Computed values

compound; space group; system; functional; remark; result
rutile GeO2; P42/mnm; As on Ge's site next to a vacancy of Ge, charge -2, spin 1/2, about C1 symmetry, nucleus: O with 2 Ge at 1.77 Å, 2.79 Å from the atom with the most spin; DD-PBE0 on HSE06 geometries; the sign means little, as η is near 1; e²qQ/h for ¹⁷O -6.97 MHz
RuSi; Pm-3m; Al on Ru's site; optB86b-vdW on r2SCAN geometries; "not checked against measurements; may not be converged with the cell's size"; Al impurity formation energy, referenced to bulk Al and bulk Ru 2.92 eV
reaction AlH(CH3)2* → Al(CH3)2* + H* on Al/Ni-terminated NiAl(110) precovered with 2.4 (Cp) per nm²; -; 1.64 nm² cell; optB88-vdW//rev-vdW-DF2; "this method puts whole depositions too far uphill; the layer rearranges into a higher form than its reference, and a lower one may exist; the search may have missed a lower arrangement of the layer"; reaction energy E_rxn, non-interacting separate adsorbates 0.00 eV
pristine AlN(10-10); -; C atom (bonded to O and Co, and to N of the surface) of intact adsorbed CoCp(CO)2, coverage 1.08 per nm²; r2SCAN on r2SCAN+rVV10 geometries; less sure, as electrons probably drifted into a level that the hole pulls down; "Bader atomic charge q(C) in the core-hole final state, hole charge counted 0.14 e; increase in the adsorbate's Bader electron population with the core hole (an overestimate of the charge transfer) 0.89"
gas-phase ion-pair formation e⁻ + SeH(hmds) → Se(hmds)⁺ + H⁻ + e⁻; -; hmds: bis(trimethylsilyl)amido; PBE0-D3(BJ)//ωB97X-D3(BJ); "not checked against measurements; a ground state's spin is unsure"; minimum energy thermochemically required for the reaction at 0 K 9.43 eV
bare Cu(100) substrate; -; ordered monolayer of the phosphonic acid C6H2F5O3P (R-PO(OH)2 → RPO3H* + ½ H2, R = pentafluorophenyl); rev-vdW-DF2; this kind of calculation missed its lab check; packing density with the lowest energy per molecule among 2.63, 3.16 and 3.94 3.94 molecules/nm²
B-doped Σ13 (431)[-111] symmetric tilt grain boundary of bcc W; -; interstitial, 3.91 solute atoms per nm²; PBEsol + Landauer transport; "the same calculation in r2SCAN missed its lab check on pure metals' clean boundaries; the solute changed the boundary's structure; the functionals differ widely on the added resistance; may not be converged"; "increase in resistance-area product over the clean boundary -0.020 fΩ m²; resistance–area product (RA) 1.29 fΩ m²; 1 − T̄ (T̄ = mean electron transmission probability) 54.0 %; specific Landauer conductance (per unit area) 0.4171 ×10¹⁵ S/m²"
missing O atom near the interface of amorphous ZrO2 with amorphous Al2O3; -; 5.2 Å into the amorphous Al2O3 from interface 1, total charge +2, reaction: H in the O vacancy + H on a nearby anion → the vacancy + H2; HISS; "one path at one site in one model; not checked against measurements"; barrier for the forward reaction 1.10 eV